compound & symmetry & system & functional & remark & result \\
\hline
gaseous Sb(OEt) & - & name: ethoxoantimony & ωB97M-V//ωB97X-D3(BJ) & - & Sb 5p share of the orbital emptied by vertical ionization 83 %; O 2p share of the orbital emptied by vertical ionization 14 %; root-mean-square radius of the orbital emptied by vertical ionization 1.8 Å \\
cubic cadmium telluride & F-43m & Te-site Cl at the (111) ISF, charge state +1 & HSE06 on r²SCAN geometries & not checked against measurements & segregation energy (on the site nearest the fault plane, negative if bound, from the side of the polar fault on which the guest's energy is lower) -0.007 eV; segregation energy (on the lowest site near the fault, negative if bound, from the side of the polar fault on which the guest's energy is lower) -0.011 eV \\
gas-phase EI fragmentation Ta(OH) + e⁻ → [OH]⁺ + Ta + 2e⁻ & - & - & B2GP-PLYP-D3(BJ)//ωB97X-D3(BJ) & not checked against measurements; includes a large, rough spin-orbit shift; spin-contaminated; an atom's spin-orbit lowering may be too small & thermochemical threshold energy at 0 K 17.62 eV \\
gas-phase reaction MoOCl3 → MoOCl2 + Cl & - & - & a collision-limit estimate on ωB97M-V//PBE0-D3(BJ) with Lindemann falloff & not checked against measurements & log10 of an upper bound on the rate constant in s⁻¹ (300 °C, in 100 Pa of N2) -13.0 \\
Mo + Ru system (two neutral atoms in free space) & - & lowest electronic state found, relative to the separated-atom limit & scalar-relativistic LDA & not checked against measurements & interaction energy (1.3 Å apart) 31.67 eV; interaction energy (1.4 Å apart) 15.10 eV; interaction energy (1.5 Å apart) 5.100 eV; interaction energy (1.6 Å apart) -0.717 eV; interaction energy (1.8 Å apart) -5.479 eV; interaction energy (2 Å apart) -6.031 eV \\
cyclo[CH2CH2CH2CH2CH2CH2] on Si-terminated tetragonal MoSi2(112) & - & - & optB88-vdW//rev-vdW-DF2 & the same calculation in rev-vdW-DF2 missed its lab check on binding energies & harmonic free energy of adsorption at 10 Pa (200 °C) 0.55 eV; harmonic free energy of adsorption at 10 Pa (300 °C) 0.77 eV; harmonic free energy of adsorption at 10 Pa (400 °C) 0.99 eV \\
orthorhombic titanium disilicide & Fddd & substrate-free layer, 1.7 nm thick, parallel to the (001) plane, a < b < c, 8 atomic layers thick, ordered F adlayer on the top surface at 5.1 atoms/nm² & RPBE on rescaled r²SCAN geometries & - & density of states at the Fermi level (per atom of the conductor) 0.395 states/(eV atom) \\
monoclinic zirconia & P21/c & La on the Zr site, charge +1, spin 1, about C1 symmetry, nucleus: O with 3 Zr at 2.09 to 2.28 Å and 1 O at 2.29 Å, 2.29 Å from the atom with the most spin & DD-PBE0 on HSE06 geometries & a lower, rearranged state exists & isotropic ¹⁷O hyperfine coupling a -25.8 MHz; axial ¹⁷O hyperfine coupling b (A∥ = a + 2b) -34.8 MHz; quadrupole coupling eQVzz/h of ¹⁷O -7.31 MHz; net spin on the atom (in its Voronoi cell) 0.440 electrons \\
clean Rh(111) surface & - & S atom (bonded to H and C, and to 2 Rh of the surface) of intact adsorbed BuSH, surface coverage 1.01 nm⁻² & r²SCAN on r²SCAN+rVV10 geometries & at best metastable, as a reacted form is lower & Bader charge of S (ground state) 0.06 e; Bader charge of S (with the core hole, counting its charge) -0.19 e; adsorbate's gain of Bader electrons with the core hole (which overstates the charge transfer) 0.84 \\
organosilicate glass (SiCOH) with one methyl group to each Si (modelled as Si22C22O33H66) & - & reaction Si-O + HCl → Si-Cl + H-O of one molecule with one Si-O bond, at one 1.64 Å bond picked for a low transition state, with the attacked Si bonded to O at 1.61, O at 1.64, O at 1.64 and C at 1.84 Å, and the leaving O to 2 Si at an angle of 127° to the bond, in the product & r²SCAN+rVV10 & the glass is a bond-switching model & distance from the attacked Si to the leaving O 3.76 Å; distance from the attacked Si to the molecule's Cl 2.08 Å; distance from the molecule's Cl to the transferred H 2.40 Å; distance from the leaving O to the transferred H 0.97 Å \\
MoO2Br2(a) → MoO2Br(a) + Br(a) on the Si-terminated (110) face of Mo3Si & - & - & rev-vdW-DF2 & it probably has a faster way to split & Mo-Br distance in the transition state (breaking bond) 4.01 Å; magnitude of the transition state's imaginary frequency (rigid slab) 34 cm-1; net Bader charge on the adsorbate in the transition state -2.49 e; zero-point correction to the forward barrier -0.03 eV \\
amorphous oxide of In and Ga in the atomic ratio 3:1 & - & In atom (bonded to 6 O; to 5 O without the defect; 2.84 Å from the defect) at interstitial H (charge +1; as a hydroxyl; nearest metals In at 2.7 Å, In at 2.8 Å, In at 2.8 Å, Ga at 3.0 Å and In at 3.2 Å) & r2SCAN meta-GGA & such values missed their lab check, which had only other elements; a learned potential made the glass; includes a lasting rearrangement of the glass & quadrupole coupling C_Q of ¹¹⁵In 192 MHz; field-gradient asymmetry η 0.55 \\
β-Si3N4(0001) with 6.0 NH2/nm² and 6.0 NH/nm² & - & band of the symmetric N-H stretch of NH2 bonded to Si (2 modes per cell) at the reacting site after the step N-H* + Hf(NEtMe)4 → N-Hf(NEtMe)3* + HNEtMe, 1.5 nm² surface cell & rev-vdW-DF2 & such values missed their lab check in r2SCAN+rVV10; the product may have lower forms & harmonic wavenumber (intensity-weighted mean) 3392 cm-1 \\
an isolated pair of neutral Ti and Sn atoms & - & lowest electronic state found, relative to the separate atoms & scalar-relativistic CCSD(T) & not checked against measurements & interaction energy (1.2 Å apart) 72.57 eV; interaction energy (1.3 Å apart) 48.60 eV; interaction energy (1.4 Å apart) 32.44 eV; interaction energy (1.5 Å apart) 21.40 eV; interaction energy (1.6 Å apart) 14.09 eV; interaction energy (1.8 Å apart) 5.575 eV \\
reaction Ni(iPr-dad)2* → Ni(iPr-dad)* + iPr-dad* on Ni/Si-terminated NiSi(111) & - & iPr-dad: 1,4-diisopropyl-1,4-diazabutadiene & harmonic transition-state theory on RPBE//rev-vdW-DF2 & the surface itself rearranges; the path may rise further; only an estimate, as no saddle converged & log10 of the backward rate constant in s⁻¹ (300 °C, per site at unit coverages) -24.9 \\
clean W(110) surface & - & reaction [CH2O]* + Mo(cht)(CO)3 → [CH2O]Mo(cht)(CO)2* + CO (Mo(cht)(CO)3 = tricarbonyl(cycloheptatriene)molybdenum) at a full inhibitor layer of trimethoxy(propyl)silane (bound by Si(nPr)(OMe)3 → SiC5H13O2* + CH2O* + ½ H2; 2.0 per nm²), lateral cell area 1.48 nm², under 10 Pa of gas & transition-state theory on r²SCAN+rVV10 & not checked against measurements; from a constrained structure, not a true saddle; the constraint may raise the top; with estimated vibrations & log10 of the prefactor of the reaction from the adsorbed state in s⁻¹ (250 °C) 9.4; log10 of the rate constant of the reaction from the adsorbed state in s⁻¹ (250 °C) -11.3 \\
HfO2:Sn (37.5 cat%) in the monoclinic P21/c phase & - & unstressed, disorder represented by a single Hf20Sn12O64 quasirandom cell & r²SCAN+rVV10 & the monoclinic phase is strongly distorted & effective coordination number of Sn 5.9; mean bond length of Sn 2.069 Å; effective coordination number of Hf 5.9; mean bond length of Hf 2.094 Å; effective coordination number of O 3.0; mean bond length of O 2.088 Å \\
the reaction NCCHO* → CHCN* + O* on Cu(111) & - & - & rev-vdW-DF2 & - & C-O distance in the transition state (breaking bond) 2.02 Å; magnitude of the transition state's imaginary frequency (rigid slab) 406 cm-1; net Bader charge on the adsorbate in the transition state -1.28 e; zero-point correction to the forward barrier -0.05 eV \\
aluminum nitride & - & P on the N site, electrically neutral & PBEsol (partly with r²SCAN force constants) + T-matrix & not checked against measurements & resonant phonon-scattering frequency 4.9 THz \\
clean Pt(111) surface & - & reaction RuCp2 → Ru(C5H5)* + C5H5* (RuCp2 = bis(cyclopentadienyl)ruthenium), surface cell area 1.07 nm² & optB88-vdW//r²SCAN+rVV10 & not checked against measurements; its electronic state is in doubt & reaction energy (from the separated reactants to the adsorbed products, with the surface annealed) -2.22 eV \\
methylated amorphous SiO2 (a model of SiOCH), with 2.8 Si-CH3 and 1.4 OH per nm² & - & reaction O-H* + SiH2I2 → O-SiH2I* + HI, 1.45 nm² cell, gas at 10 Pa & transition-state theory on r²SCAN+rVV10 & this method missed its lab check on sticking probabilities; one patch of a glass that a learned potential made; the slab may have a lower form & log10 of the net rate per site in s⁻¹, ignoring competing reactions (150 °C) -6.0; log10 of the net rate per site in s⁻¹, ignoring competing reactions (250 °C) -5.2; log10 of the net rate per site in s⁻¹, ignoring competing reactions (350 °C) -4.7; log10 of the net rate per site in s⁻¹, ignoring competing reactions (450 °C) -4.3 \\
amorphous Ta2O5 with 4.7 OH per nm² & - & reaction OH* + BuSH → SBu* + H2O (BuSH = butanethiol), 1.27 nm² cell, gas at 10 Pa & transition-state theory on optB88-vdW//r²SCAN+rVV10 & r2SCAN+rVV10 missed its lab check on sticking probabilities; a lower path may exist; one patch of a glass that a learned potential made; the slab has a lower form & log10 of the net rate per site in s⁻¹, ignoring competing reactions (150 °C) -0.8; log10 of the net rate per site in s⁻¹, ignoring competing reactions (250 °C) 0.3; log10 of the net rate per site in s⁻¹, ignoring competing reactions (350 °C) 0.0; log10 of the net rate per site in s⁻¹, ignoring competing reactions (450 °C) -0.2 \\
aqueous Si(CH3)2(NH2)-NHSiH3 + HF + H3O⁺ reaction (Si–N cleavage, SiCN cluster model) & - & 1 M pre-complexed etchant, +3 explicit H2O, associative route & PBE0-D3(BJ)/SMD//B3LYP-D4 & this method missed its lab check & Gibbs energy of the reactant complex relative to the separated reactants (25 °C) -43.8 kJ/mol; Gibbs energy of the first transition state relative to the separated reactants (Si-F forms and H transfer, 25 °C) -12.0 kJ/mol; Gibbs energy of the first intermediate relative to the separated reactants (adduct, 25 °C) -39.7 kJ/mol; Gibbs energy of the second intermediate relative to the separated reactants (adduct, 25 °C) -68.8 kJ/mol; Gibbs energy of the third transition state relative to the separated reactants (Si-N breaks, 25 °C) -48.4 kJ/mol; Gibbs energy of the product complex relative to the separated reactants (25 °C) -89.3 kJ/mol \\
CHC adlayer on the Si-terminated WSi2(112) surface (tetragonal phase) & - & supercell area of 1.24 nm² & rev-vdW-DF2 & not checked against measurements; the surface itself rearranges; a forced packing, past saturation & mean formation energy per adsorbate (13.7 per nm², against CH4(g) and H2(g)) 3.87 eV; mean formation energy per adsorbate (14.5 per nm², against CH4(g) and H2(g)) 4.14 eV \\